Simulation summary

crystal, symmetry, system, method, E_strain [meV atom⁻¹], longitudinal stress in uniaxial tension (+) or compression (−) [GPa]
AgBiS2, R-3m, +3.6% uniaxial strain along [11-20], DFT-PBEsol, 5.469, 2.289